KGaOSe [Pmm2, No. 25] by DFT (LDA) -> theoretical band gap 0.00 eV
Hg2Cd4S2Te3Se [Cm, No. 8], keeping the Hg2Zn4S2Te3Se lattice by DFT-HSE06 (remark: doubtful: a control may not isolate what it is meant to, or may not be quite as described) -> theoretical band gap 0.47 eV
InAlSb2 [R3m], -2% biaxial strain in the (0001) plane by DFT-HSE06 -> theoretical band gap 0.98 eV
Ni4IrPdGe2 [P-4m2, No. 115] by DFT-HSE06 -> theoretical band gap 0.00 eV
Mg4SSe2Te [C222, No. 21], C222 site ordering by DFT-HSE06 -> theoretical band gap 3.19 eV
YGa3B4O12 [R32, No. 155], at 16 gigapascals by DFT-HSE06 -> theoretical band gap 7.20 eV
Mg2Cd2ZnSe5 [Imm2] by r2SCAN-L -> theoretical band gap 1.70 eV
SmFeSi [P4/nmm, No. 129] by PBEsol+U -> theoretical band gap 0.00 eV